DFT results

In4N2PSb (P1), neutral P vacancy, 32-atom cell / PBE / density of states within about 0.4 eV of the Fermi level 0.154 states/eV per atom
CN₃Ti₂Zr₂ (No. 160), neutral nitrogen vacancy (next to 6 Ti), cell size N_atoms = 32 / PBEsol / density of states within about 0.4 eV of the Fermi level 0.332 states/eV per atom
GeNbSiTi (No. 8), neutral titanium vacancy, cell size N_atoms = 32 / r2SCAN+SOC / density of states within about 0.4 eV of the Fermi level 0.465 states/eV per atom
W2ReO9 (Cmmm) / PBEsol / density of states within about 0.4 eV of the Fermi level 0.137 states/eV per atom
Ta2NbSi9C12 (P31m) / GFN1-xTB (tight binding) / density of states within about 0.4 eV of the Fermi level 0.380 states/eV per atom / energy of mixing from TaSi3C4 and NbSi3C4 in the P3m1 structure -13.38 meV/atom
AsGaInSb (No. 156), silicon on the arsenic site, substituted fraction x = 1/9 / PBE / density of states within about 0.4 eV of the Fermi level 0.111 states/eV per atom
SSeTa₂Te₂ (No. 156) / r2SCAN / density of states within about 0.4 eV of the Fermi level 0.532 states/eV per atom
HfO₈TiV₂ (No. 71) / PBEsol / density of states within about 0.4 eV of the Fermi level 0.438 states/eV per atom / spin polarisation near the Fermi level 95.02 % / largest spin moment on one atom 0.962 μB
WNbVMoO10 (Pmm2) / LAK / density of states within about 0.4 eV of the Fermi level 0.163 states/eV per atom / spin polarisation near the Fermi level -16.34 % / largest spin moment on one atom 0.946 μB / energy of mixing from WV2MoO10 and WNb2MoO10 in the P-4 structure 3.255 meV/atom
MnCoSb4 (P2/m) / PBEsol / density of states within about 0.4 eV of the Fermi level 0.527 states/eV per atom / spin polarisation near the Fermi level -31.04 % / largest spin moment on one atom 2.855 μB
TaNb2N3 (P-6m2), neutral Nb-on-Ta antisite, 24-atom cell / PBE / density of states within about 0.4 eV of the Fermi level 0.110 states/eV per atom
C₂SiW (No. 186), neutral hydrogen interstitial defect, cell size N_atoms = 32 / LDA / density of states within about 0.4 eV of the Fermi level 0.392 states/eV per atom
Al₉Nb₃Ti₄ (No. 123), zirconium on the titanium site (site 3 of 3), substituted fraction x = 1/8 / LDA / density of states within about 0.4 eV of the Fermi level 0.645 states/eV per atom
Hf₃N₄Zr (No. 221) / PBEsol / density of states within about 0.4 eV of the Fermi level 0.294 states/eV per atom
Co3Ni2Si10 (C2/m), Bi substituting for Si (site 5 of 5), 1 in 30 / r2SCAN / density of states within about 0.4 eV of the Fermi level 0.203 states/eV per atom
InPPd₅ (No. 123) / WC / density of states within about 0.4 eV of the Fermi level 0.219 states/eV per atom
lanthanum tritelluride, phosphorus on the tellurium site (5-fold site) in a sheet, substituted fraction x = 1/24 / PBE / density of states within about 0.4 eV of the Fermi level 0.325 states/eV per atom
Se₄SnTi (No. 164), neutral titanium vacancy, cell size N_atoms = 24 / rSCAN / density of states within about 0.4 eV of the Fermi level 0.290 states/eV per atom
hexagonal Laves phase CaMg₂, neutral antisite magnesium on the calcium sublattice, cell size N_atoms = 36 / PBEsol / density of states within about 0.4 eV of the Fermi level 0.647 states/eV per atom
WHfS4 (P-6m2) / LDA (remark: doubtful) / density of states within about 0.4 eV of the Fermi level 0.169 states/eV per atom
In (Im-3m), Pb substituting for In, 1 in 32 / PBEsol (remark: doubtful) / density of states within about 0.4 eV of the Fermi level 0.570 states/eV per atom
C₃W₂Zr₂ (No. 160), phosphorus on the carbon site (site 2 of 3), substituted fraction x = 1/12 / PBEsol / density of states within about 0.4 eV of the Fermi level 0.410 states/eV per atom
Fe₄STe₇ (No. 146) / PBE / density of states within about 0.4 eV of the Fermi level 0.355 states/eV per atom / energy of mixing from FeTe2 and FeS2 in the Pa-3 structure 56.57 meV/atom
NbTe₄W (No. 187), neutral antisite niobium on the tellurium sublattice (next to 3 W), cell size N_atoms = 24 / PBE / density of states within about 0.4 eV of the Fermi level 0.510 states/eV per atom
TiAlC2 (R-3m) / r2SCAN / density of states within about 0.4 eV of the Fermi level 0.399 states/eV per atom
Al₁₁GaMo₃Ti₃ (No. 8), dopants close together / PBEsol (remark: doubtful: the cells may differ in a second way, such as a distortion that only some of them made, so their differences needn't come from the stated change) / density of states within about 0.4 eV of the Fermi level 0.612 states/eV per atom
TaMoCo3Ni3 (Amm2), Ti substituting for Ta, 1 in 4 / PBE / density of states within about 0.4 eV of the Fermi level 0.793 states/eV per atom
YCBr (C2/m), neutral Br-on-C antisite, 24-atom cell / vdW-DF-cx / density of states within about 0.4 eV of the Fermi level 0.221 states/eV per atom
Sm-type lithium, substitutional yttrium (site 1 of 2), substituted fraction x = 1/48 / PBE / density of states within about 0.4 eV of the Fermi level 0.506 states/eV per atom
Li₂O₂Ta (No. 164) / PBEsol / density of states within about 0.4 eV of the Fermi level 0.165 states/eV per atom
AuNi (No. 166), neutral antisite nickel on the gold sublattice, cell size N_atoms = 32 / PBE (remark: doubtful) / density of states within about 0.4 eV of the Fermi level 1.192 states/eV per atom / spin polarisation near the Fermi level -55.36 % / net spin moment of the cell 7.814 μB
C₅Ti₈ (No. 166), hafnium on the titanium site (3-fold site), substituted fraction x = 1/16 / LDA (remark: doubtful: the average over energy may be far from the value at the Fermi level itself, and can even change the other way) / density of states within about 0.4 eV of the Fermi level 0.515 states/eV per atom